Simulation summary

- BiSbSeTe2 (R-3m, #166): r²SCAN+D3(BJ) calculated energy gap 0.4 eV
- Ti3MoN2 (100) (C2/m, #12), 8.5 Å film: HSE06 calculated energy gap 0.0 eV
- RuIr2Si2 (P-3m1, #164): OFR2 calculated energy gap 0.0 eV
- TaCo2Ni (100) (I-4m2, #119), 9.0 Å film: OFR2 calculated energy gap 0.0 eV
- BiInTe3 (P21/m, #11): HISS calculated energy gap 1.0 eV
- rock salt strontium polonide (001), 16.9 Å film: r²SCAN+SOC calculated energy gap 1.4 eV
- Sr3CaPd4P4 (Pmm2, #25): HISS calculated energy gap 0.0 eV
- Ba4AgIn (101) (P4/mmm, #123), 7.9 Å film: HISS calculated energy gap 0.0 eV
- Ca3Pd4Sn2 (010) (C2/m, #12), 4.5 Å film: HISS calculated energy gap 0.0 eV
- cesium hexafluoroaurate (CsAuF6) (R-3, #148), (11-20) surface, 8.0 Å film: HSE06 calculated energy gap 4.8 eV
- RbTlI2 (11-20) (R3m, #160), 7.4 Å film: TASK calculated energy gap 4.5 eV
- V5Sn (Cmmm, #65): v2-sregTM calculated energy gap 0.0 eV